Calculated properties

## In2Sc3N5(110) surface (I4/mmm, no. 139), thickness t = 9.1 Å
DFT (PBEsol) results
electron affinity: 3.10 eV

## InSb(110) surface, thickness t = 9.3 Å
HSE06+D3(BJ) results
electron affinity: 3.66 eV
experimental value: electron affinity 4.59 eV (single crystal, (110) face, photoelectric threshold minus gap)

## BiPTa2O4S4 (Cm, no. 8), sheet, thickness 1 layer
rev-vdW-DF2 results
remark: doubtful
electron affinity: 4.23 eV

## ZrHfO4(110) surface (I41/a, no. 88), thickness t = 3.6 Å
HSE06@PBE results
electron affinity: 1.69 eV

## B3 ZnO(110) surface, thickness t = 8.2 Å
RPBE results
electron affinity: 4.49 eV
experimental value: ZnO (P63mc): electron affinity 4.3 eV (n-type)

## BiSbTe3 (R3m, no. 160), sheet, thickness 1 layer
PBE+D3(BJ) results
electron affinity: 4.26 eV

## GaAlN2(100) surface (P-4m2, no. 115), thickness t = 14.1 Å
r²SCAN+D3(BJ) results
electron affinity: 3.25 eV

## MgSiN2 (P3m1), (11-20) surface, 7.8 Å film
DFT (r2SCAN) results
electron affinity: 2.91 eV

## In3Ga2As3Sb2 (R3m), (11-20) surface, 8.8 Å film
DFT (PBE) results
electron affinity: 4.01 eV

## SnGe (F-43m), (110) surface, 6.6 Å film, hydrogen-capped
DFT (PBEsol) results
electron affinity: 3.83 eV

## Al5PAs3Sb (Imm2), (010) surface, 8.2 Å film
DFT (r2SCAN) results
electron affinity: 4.19 eV

## GaSb, (110) film, about 9 Å thick, with P for the outermost Sb
HSE06@PBE results
electron affinity: 4.39 eV

## α-quartz SiO2(0001) surface, thickness t = 16.4 Å
SCAN results
electron affinity: 4.28 eV
experimental value: SiO2 (phase not stated): electron affinity 0.9 eV

## BiSbSe3 (R3m, no. 160), sheet, thickness 1 layer
PBE+D3(BJ) results
remark: doubtful
electron affinity: 4.90 eV

## Ti2N2O (Cmc21), (010) surface, 12.0 Å film
DFT (PBEsol) results
electron affinity: 2.64 eV

## YLiS2(11-20) surface (R-3m, no. 166), thickness t = 7.7 Å
DFT (PBEsol) results
electron affinity: 2.91 eV

## rutile TiO2(100) surface (P42/mnm, no. 136), thickness t = 6.9 Å
DFT (PBE) results
electron affinity: 5.79 eV
experimental value: TiO2 (rutile, P42/mnm): electron affinity 3.9 eV (approximate)

## InScLi2O4(100) surface (I-4m2, no. 119), thickness t = 6.4 Å
DFT (PBEsol) results
electron affinity: 2.72 eV

## hexagonal Y2O2S (P-3m1), (11-20) surface, 5.7 Å film
HSE06@PBE results
electron affinity: 1.79 eV

## beta-Si3N4(0001) surface, thickness t = 4.4 Å
hybrid DFT (HSE06) results
electron affinity: 4.10 eV
experimental value: Si3N4 (amorphous): electron affinity 2 eV

## berndtite (SnS2) (P-3m1, no. 164), sheet, 2 monolayers
rev-vdW-DF2 results
electron affinity: 5.44 eV
experimental value: SnS2 (P-3m1): electron affinity 4.16 eV (single crystal, 300 K, slight surface contamination, possible band bending, XPS and IPES)

## HgCdAsI(11-20) surface (R3m, no. 160), thickness t = 6.9 Å
DFT (PBE) results
electron affinity: 4.03 eV

## ferroelectric LiTaO3 (R3c), (11-20) surface, 7.8 Å film
DFT (r2SCAN) results
electron affinity: 3.73 eV

## PbCaTe2(11-20) surface (R-3m, no. 166), thickness t = 4.5 Å
PBE0@PBE results
electron affinity: 2.28 eV

## Ge(001) surface, film thickness: 4.3 Å, termination: H
DFT (PBEsol) results
electron affinity: 3.26 eV

## AlN, (110) film, around 9 Å in thickness
PBE+D3 results
electron affinity: 3.53 eV

## CoF3 (R-3c), (10-10) surface, 7.4 Å film
DFT (r2SCAN) results
remark: not the ground state
electron affinity: 7.69 eV

## AgLiNa3Cl3Br2(100) surface (Imm2, no. 44), thickness t = 7.9 Å
WC results
electron affinity: 2.73 eV

## M'-TaLuO4(010) surface, thickness t = 5.4 Å
DFT (PBEsol) results
electron affinity: 3.17 eV

## SnO2 (Pbca), (010) surface, 4.8 Å film
PBE+D3 results
electron affinity: 5.98 eV
experimental value: SnO2 (P42/mnm): electron affinity 5 eV

## Ti2N2ClBr, sheet
hybrid DFT (HSE06) results
remark: doubtful
electron affinity: 5.28 eV

## chalcopyrite CdGeAs2 (I-42d), (110) surface, 16.8 Å film
DFT (PBEsol) results
electron affinity: 4.42 eV